First-principles data

Within linear response in r2SCAN, intermetallic Zr3Rh3Ga [Cmcm, no. 63] is found to have an electron-phonon coupling λ of 0.60.